[r2SCAN+rVV10] I4/mmm Sr4P2O(001) on Fd-3m Ge(111): interfacial work of separation = 1.11 J m⁻², shortest interatomic distance across the interface = 2.50 Å, interface dipole potential step ΔV = -2.20 eV
[r2SCAN+rVV10] Gd₂BiO₂(001) on top of PbS(100) (remark: this method failed a lab check: work of separation): interfacial work of separation = 2.46 J m⁻²